DFT results

TaSiSb [P4/nmm]
functional: r²SCAN
magnetic moment per atom: 0.00 Bohr magnetons per atom

monoclinic Be2P2S6 [C2/m, #12]
functional: r²SCAN+rVV10
electron density-of-states effective mass: 1.23 m_e
minimum directional electron effective mass: 0.33 m_e
effective electron mass mn* in the direction of largest mass: 3.89 m_e
vertical energy gap from the conduction band edge to the next band up: 0.65 eV
density of states effective mass of holes mdh: 1.53 m_e
effective hole mass mh* along the direction of smallest mass: 0.41 m_e

cubic Pd3AuH [Pm-3m, #221]
functional: GGA-PBE
formation enthalpy: -0.09 eV/atom

trigonal TlSrBiCl6 [P3, #143]
functional: r²SCAN+rVV10
magnetic moment per atom: 0.00 Bohr magnetons per atom